Calculated properties

We ran r2SCAN+SOC on ScZrGa4 (space group Imm2, No. 44) and found that its average DOS within approximately ±0.2 eV of the Fermi level is 0.377 states/eV per atom. We ran WC on neutral Cu in an interstitial position (Cu_{i}) in Ge5Si (space group C2, No. 5) (supercell of 48 atoms, under silicon-rich conditions) (remark: doubtful: it includes the strain energy of another functional's geometry) and found that its formation energy E_f is 0.69 eV. When the (100) surface plane of MgPt2Al (space group I4/mmm, No. 139) (6.1 Å slab) is calculated with r2SCAN+rVV10 (remark: doubtful: it includes the strain energy of another functional's geometry), the specific surface energy is 1.83 J/m2. When TiMo6Al (space group C2/m) is calculated with TM, the average DOS within approximately ±0.4 eV of the Fermi level is 0.730 states/eV per atom. We ran r2SCAN+D3(BJ)+SOC on a Br-on-Se substitution (Br_{Se}) in ordered YTe0.5Se0.5 (space group R3m, No. 160) (1 of 7 replaced) (remark: doubtful: it includes the strain energy of another functional's geometry) and found that its substitution energy is 2.01 eV. We ran DFT (r2SCAN) on Pb substituting for Sb (9-fold site) in CaCo6Sb4 (space group P-6m2) (1 in 12) and found that its average DOS within approximately ±0.4 eV of the Fermi level is 0.613 states/eV per atom and its spin polarization near the Fermi level is -24.32 %. When the (001) surface plane of Au12Ge (space group Im-3, No. 204) (11.5 Å slab) is calculated with SOGGA (remark: doubtful), the average DOS within approximately ±0.2 eV of the Fermi level is 0.375 states/eV per atom. We ran MACE-MPA-0 (machine-learned potential) on a neutral Sr interstitial in SrPdF6 (space group R-3) (32-atom cell, from the pure elements) and found that its formation energy E_f is -7.16 eV. When neutral Se on the Sn site (Se_{Sn}) (site 2 of 4) in Sn4GeS4Se6 (space group P3m1, No. 156) (45-atom cell, chemical potentials of the pure elements) is calculated with MS-PBEl (remark: doubtful: it includes the strain energy of another functional's geometry), the formation energy E_f is 1.60 eV. We ran DFT (PBEsol) on the (010) surface plane of Sc2ZrCoCu2Al3 (space group Amm2, No. 38) (22.6 Å slab) and found that its work function φ is 3.41 eV. When a Sn-on-Sb substitution (Sn_{Sb}) in Sr4Bi2Sb (space group I-42d, No. 122) (1 of 4 replaced) is calculated with hybrid DFT (HSE06), the substitution energy is 1.31 eV. We ran DFT (r2SCAN) on Cu4TiTe4 (space group I-42m, No. 121) and found that its enthalpy of formation is -0.36 eV atom⁻¹.